DFT results

Crystal  Space group  Theory  Phonon energy below which half of the resistivity at 77 K lies [meV]
perovskite NbCaO3  -  r2SCAN  19
Ni4Sc3Si4  Immm, no. 71  r2SCAN  20
La5Sb3Br  P63/mcm, no. 193  r2SCAN  11
In8Ag4Sr  I4/mmm, no. 139  r2SCAN  6.4
Nb4BaO6  P4/mmm, no. 123  r2SCAN  22
zirconium digermanide (ZrGe2)  Cmcm, no. 63  r2SCAN  18
LaIr2GeSi  I4mm  PBEsol+SOC  13
Zn2Au2Pd  R-3m, no. 166  PBEsol+SOC  5.2
Zn3Zr3C  Fd-3m, no. 227  r2SCAN  16
Au5MgCa  I-4m2, no. 119  r2SCAN  6.8
NiScSi3  Cmmm, no. 65  r2SCAN  20
Zr12InAl3  P4/mmm  r2SCAN  16
Sn2AgZr  P4/nmm, no. 129  PBEsol+SOC  13
In5Mg6Sr3  Immm, no. 71  r2SCAN  8.4
La6As2P3Se  C2/m  r2SCAN  16
CuPt2Mg3Y3  P-62m, no. 189  r2SCAN  11
BaRhIn2  Cmcm  r2SCAN  9.5
Sc8CN3  R-3m, no. 166  r2SCAN  26
SnIn2ZnBa  I4mm, no. 107  r2SCAN  7.6
Zr2HfN3  P-3m1, no. 164  PBEsol+SOC  21
ZrMg2N2  P-3m1, no. 164  r2SCAN  20
ZnPdCaSi2  I-4m2, no. 119  r2SCAN  13
YRuSi  Pnma  r2SCAN  15
AlPd2Y  P63/mmc, no. 194  r2SCAN  13
B20 AlPt  P213, no. 198  r2SCAN  12
Be2Cu  Fd-3m, no. 227  r2SCAN  18
Hf2Ag  I4/mmm  r2SCAN  11
ZnIr2B2  I4/mmm, no. 139  PBEsol+SOC  12
AlNb6Te  Pm-3, no. 200  PBEsol+SOC  17
Zr5CSb3  P63/mcm  PBEsol+SOC  14
Au2La  P6/mmm, no. 191  r2SCAN  5.3
PtHoSi  Pnma, no. 62  r2SCAN  11